First-principles data

compound & symmetry & case & method & result & experiment \\
\hline
MnCoSrN2 & Cmcm & - & DFT (r2SCAN) & crystallographic density D_x 5.50 g/cc; signed distance to the hull of all other phases (positive above) 211 meV/atom; cohesive energy (E_coh) 4.33 eV/atom; DOS at the Fermi level 0.24 per eV per atom & - \\
Sn2In2O5 & C2/m & - & r2SCAN+rVV10 & crystallographic density D_x 5.97 g/cc; signed distance to the hull of all other phases (positive above) 356 meV/atom; cohesive energy (E_coh) 4.30 eV/atom & - \\
alpha-ZrNI & - & - & r2SCAN+rVV10 & crystallographic density D_x 5.30 g/cc; signed distance to the hull of all other phases (positive above) -130 meV/atom; cohesive energy (E_coh) 5.74 eV/atom & density = 5.31 g/cm³ (FeOCl type, X-ray density, X-ray powder diffraction) \\
Sr4O3 & R-3m & - & DFT (r2SCAN) & crystallographic density D_x 4.44 g/cc; signed distance to the hull of all other phases (positive above) 104 meV/atom; cohesive energy (E_coh) 4.69 eV/atom; DOS at the Fermi level 0.30 per eV per atom & - \\
VCr4CuS8 & R3m & - & DFT (r2SCAN) & crystallographic density D_x 3.90 g/cc; cohesive energy (E_coh) 4.27 eV/atom; DOS at the Fermi level 0.285 per eV per atom & - \\
ZrB3 & P-62m & - & DFT (r2SCAN) & crystallographic density D_x 5.54 g/cc; signed distance to the hull of all other phases (positive above) 286 meV/atom; cohesive energy (E_coh) 6.58 eV/atom; DOS at the Fermi level 0.32 per eV per atom & - \\
Ir2Ta & Immm & no spin & DFT (r2SCAN) & crystallographic density D_x 20.44 g/cc; cohesive energy (E_coh) 7.89 eV/atom; DOS at the Fermi level 0.807 per eV per atom & - \\
Mn3Mo2Si & P63/mmc & - & DFT (r2SCAN) & crystallographic density D_x 8.22 g/cc; signed distance to the hull of all other phases (positive above) 54 meV/atom; cohesive energy (E_coh) 4.42 eV/atom; DOS at the Fermi level 0.75 per eV per atom & - \\
Cu2O5S & Fddd & - & r2SCAN+U & crystallographic density D_x 4.48 g/cc & Cu2O5S (dolerophanite, C2/m): density = 4.171 g/cm³ (298 K, X-ray diffraction) \\
ZnFe2TiC2 & P63/mmc & - & DFT (r2SCAN) & crystallographic density D_x 6.59 g/cc; signed distance to the hull of all other phases (positive above) 168 meV/atom; cohesive energy (E_coh) 5.29 eV/atom; DOS at the Fermi level 0.46 per eV per atom & - \\
GaPtSi2 & P-3m1 & - & DFT (r2SCAN) & crystallographic density D_x 8.00 g/cc; signed distance to the hull of all other phases (positive above) 135 meV/atom; cohesive energy (E_coh) 4.76 eV/atom; DOS at the Fermi level 0.27 per eV per atom & - \\
GaSrS3 & P21/c & - & DFT (r2SCAN) & crystallographic density D_x 3.58 g/cc; signed distance to the hull of all other phases (positive above) 71 meV/atom; cohesive energy (E_coh) 4.09 eV/atom & - \\
GaFe2B2 & I41/amd & - & DFT (r2SCAN) & crystallographic density D_x 7.38 g/cc; cohesive energy (E_coh) 5.05 eV/atom; DOS at the Fermi level 0.209 per eV per atom & - \\
CrGaGeS5 & P1 & - & r2SCAN+rVV10 & crystallographic density D_x 3.56 g/cc; signed distance to the hull of all other phases (positive above) 29 meV/atom; cohesive energy (E_coh) 3.99 eV/atom & - \\
BiAu2AgO & P4/nmm & - & r2SCAN+rVV10 & crystallographic density D_x 14.01 g/cc; signed distance to the hull of all other phases (positive above) 208 meV/atom; cohesive energy (E_coh) 3.52 eV/atom; DOS at the Fermi level 0.25 per eV per atom & - \\
Fe2ZnGeN4 & Pmn21 & - & DFT (r2SCAN) & crystallographic density D_x 5.58 g/cc; signed distance to the hull of all other phases (positive above) 47 meV/atom; cohesive energy (E_coh) 4.43 eV/atom & - \\